DFT results

DD-PBE0 on HSE06 geometries gives the complex formed by a B-on-Al substitution and a Zr-on-Al substitution in wurtzite aluminum nitride (No. 186) (charge 0, spin 1/2, about C1 symmetry, nucleus: Al with 4 N at 1.87 to 1.94 Å, 2.89 Å from the atom with the most spin) (remark: the isotropic part lacks core polarization) an isotropic ²⁷Al hyperfine coupling a of -3.12 MHz and an axial ²⁷Al hyperfine coupling b (A∥ = a + 2b) of 2.64 MHz.
DFT-HSE06 gives the complex formed by a Ca-on-Al substitution and H in an interstitial position in alpha-aluminium oxide (No. 167) (charge +1, spin 1/2, about C1 symmetry, nucleus: Al with 6 O at 1.85 to 1.98 Å, 1.87 Å from the atom with the most spin) (remark: the isotropic part lacks core polarization) an isotropic ²⁷Al hyperfine coupling a of -12.8 MHz and an axial ²⁷Al hyperfine coupling b (A∥ = a + 2b) of 0.79 MHz.